Calculated properties

According to BLYP, an atomically thin sheet of Zr2Hf2Se5S3 (remark: doubtful: it includes the strain energy of another functional's geometry) has a mixing energy relative to isostructural HfZrSe4 and HfZrS4 sheets of 1.851 meV atom⁻¹.